DFT results

[r²SCAN] rhombohedral ordered In0.2Ga0.8As (11-20) surface (#160), film thickness 4.1 Å: calculated bandgap energy = 1.83 eV; vs expt.: In0.2Ga0.8As (alloy, F-43m): band gap 1.13 eV (film, 300 K, direct, epitaxial single crystal on (100) GaAs, n = 1e17 to 1e18 cm-3, electroreflectance)
[GGA-PBE] orthorhombic ytterbium bismuth antimonide (YbBiSb) (#38), (010) surface, film thickness 9.1 Å: work function φ = 3.66 eV
[r²SCAN] cubic intermetallic NbMoCo4 (#216): E_f = 0.13 eV/atom
[PBE+D3] trigonal ordered InSe0.5S0.5 (#156), ultrathin sheet, 1 monolayer: electron effective mass = 0.21 m_e
[GGA-PBE] Ag3TaS2Te2 (Cmm2): density = 5.517 g/cm^3, ⟨d_NN⟩ = 2.517 angstrom, lattice constant a = 8.536 angstrom, lattice parameter b = 9.255 angstrom, c lattice constant = 6.278 angstrom, mean separation ⟨d⟩ between silver and its 6 closest neighbors = 2.831 angstrom
[AM05] Ag (Fm-3m), (111) surface, 7.2 Å film (remark: doubtful): density of states N(E) averaged over approximately E_F ± 0.2 eV = 0.330 states/eV per atom
[GGA-PBEsol] NiAs-type PbPt (10-10) surface, film thickness 11.2 Å: ⟨d_NN⟩ = 2.756 angstrom, height difference between the highest and lowest nuclei in the film = 9.698 angstrom, minimum nearest-neighbour distance = 2.709 angstrom
[r²SCAN] In4Ga4AsP7 (Pm): E_f = -0.42 eV/atom